According to r²SCAN+D3(BJ), PBr2 in P-1, triclinic has a hole mass (harmonic mean over directions) of 1.460 m_e.
At the r²SCAN+D3(BJ) level, HfPt2S3Se3 in P3m1, trigonal shows a hole mass (harmonic mean over directions) of 0.354 m_e, a shear modulus (Hill average) of 32.21 GPa, a Young's modulus (Hill average) of 78.12 GPa, an elastic constant C11 of 172.5 GPa and an elastic constant C12 of 43.84 GPa.
At the r2SCAN level, RbBr in R3m, rhombohedral shows a hole mass (harmonic mean over directions) of 1.645 m_e.
According to HLE17, CsKInBi in R3m has a hole mass (harmonic mean over directions) of 0.796 m_e.
At the r²SCAN+rVV10+SOC level, Cs3NbSe2Te2 in Fmm2 shows a hole mass (harmonic mean over directions) of 1.496 m_e.
According to rev-vdW-DF2, PdTeO3 in P2_1/m, monoclinic has a hole mass (harmonic mean over directions) of 1.742 m_e, a shear modulus (Hill average) of 20.81 GPa, a Young's modulus (Hill average) of 53.91 GPa, a median energy of the optical transitions of 4.263 eV and a Poisson's ratio (Hill average) of 0.295.
According to GFN1-xTB (tight binding), W3S2Se4 in P3m1 (remark: doubtful: it relaxed to a cell whose proportions differ from the given one's by over 8%) has a hole mass (harmonic mean over directions) of 0.989 m_e.
According to r2SCAN, ZnCN2 in P6_3/mmc, hexagonal (remark: doubtful) has a hole mass (harmonic mean over directions) of 1.029 m_e.
According to r2SCAN, ZnTiN2 in I-42d, tetragonal has a hole mass (harmonic mean over directions) of 0.966 m_e.
At the r²SCAN+D3(BJ) level, C6Br8O4 in P-1 (at 3 GPa) (remark: doubtful) shows a hole mass (harmonic mean over directions) of 2.060 m_e.
According to r²SCAN+D3(BJ), C2N2 in Pbca, orthorhombic (external pressure of 2 GPa) has a hole mass (harmonic mean over directions) of 2.381 m_e.
According to LDA, Ag3ClI2 in Imm2, orthorhombic has a hole mass (harmonic mean over directions) of 0.423 m_e.
At the PBEsol level, In5AlP6 in Pm, monoclinic ((010)-plane biaxial strain: +1.5%) shows a hole mass (harmonic mean over directions) of 0.145 m_e, an energy relative to the unstrained cell of 4.564 meV/atom and a mean in-plane stress, positive in tension of 1.986 GPa.
At the HLE16 level, La2Zr2O7 pyrochlore (remark: doubtful) shows a hole mass (harmonic mean over directions) of 1.781 m_e.
According to rVV10, GeS2 in P42/nmc has a hole mass (harmonic mean over directions) of 1.229 m_e.
According to mTASK, CaIn2Se4 in P-42m, tetragonal (remark: doubtful) has a hole mass (harmonic mean over directions) of 1.772 m_e.
At the LDA level, TlAgCdS2 in P2/c shows a hole mass (harmonic mean over directions) of 0.863 m_e.
According to rVV10, C12H14N4O2 in P21/c (at 6 GPa) (remark: doubtful) has a hole mass (harmonic mean over directions) of 6.209 m_e.
According to r2SCAN, CsGeI2Br in Pmmm, orthorhombic has a hole mass (harmonic mean over directions) of 0.319 m_e.
According to r2SCAN, AuAlS2 in R3m has a hole mass (harmonic mean over directions) of 0.624 m_e and a median energy of the optical transitions of 5.303 eV.
At the r2SCAN level, orthorhombic KCNS (remark: doubtful) shows a hole mass (harmonic mean over directions) of 1.481 m_e.
At the MS1 level, LiFeF6 in R-3, rhombohedral shows a hole mass (harmonic mean over directions) of 8.387 m_e and a largest spin moment on one atom of 2.386 μB.
According to HSE06, ZnNi2Br6 in P-31m (on the lattice of CdNi2Br6) (remark: doubtful) has a hole mass (harmonic mean over directions) of 1.113 m_e.
At the SCAN level, MgZrS2 in P63/mmc shows a hole mass (harmonic mean over directions) of 0.401 m_e.
At the r2SCAN level, NaHCl2 in Pnnm, orthorhombic (uniaxial strain ε = +1.5% along [010]) shows a hole mass (harmonic mean over directions) of 1.383 m_e, an energy relative to the unstrained cell of 0.279 meV/atom and a uniaxial stress, positive in tension of 0.317 GPa.
At the rMS-RPBEl level, Rb3CsAg2Bi2 in Pm, monoclinic (remark: doubtful) shows a hole mass (harmonic mean over directions) of 2.196 m_e.
At the PBEsol level, Sc3InAlN5 in R3m shows a hole mass (harmonic mean over directions) of 0.629 m_e.
According to LDA, ZrTeSe4 in C2/m, monoclinic ((100)-plane biaxial strain: +1.5%) (remark: doubtful: the gap is so narrow that the bands may be inverted) has a hole mass (harmonic mean over directions) of 0.393 m_e.
According to r2SCAN, Al4CO4 in Cmc2_1, orthorhombic ([010]–[100] shear strain: +6.75%) (remark: doubtful) has a hole mass (harmonic mean over directions) of 4.852 m_e.
According to PBEsol, Rb5CuAs2 in R-3m, rhombohedral has a hole mass (harmonic mean over directions) of 1.116 m_e.
At the rev-vdW-DF2 level, ordered In0.75Ga0.25Se in P3m1, trigonal (uniaxial strain ε = -2.4% along [11-20]) (remark: doubtful: the gap is so narrow that the bands may be inverted) shows a hole mass (harmonic mean over directions) of 0.103 m_e.
According to SCAN, CaCdOS in P6_3mc, hexagonal (uniaxial strain ε = +0.5% along [0001]) has a hole mass (harmonic mean over directions) of 0.561 m_e.